DFT results

crystal  space group  system  functional  WF [eV]
orthorhombic gadolinium nickel germanide (GdNiGe3)  Cmmm, No. 65  (131) face, NiGe3 termination above 2 Gd  r2SCAN  4.02
hexagonal titanium tantalum aluminum carbide (TiTa2AlC2)  P63/mmc, No. 194  (0001) face, Al termination above Ta  r2SCAN  4.16
cubic copper magnesium oxide (CuMg3O4)  Pm-3m, No. 221  (110) face, CuMgO2 termination above Mg2O2  r2SCAN  5.11
hexagonal Nd-Au-In compound NdAuIn(11-21) slab  P-62m, No. 189  a half-occupied layer of AuIn termination above 2 Au  r2SCAN  3.71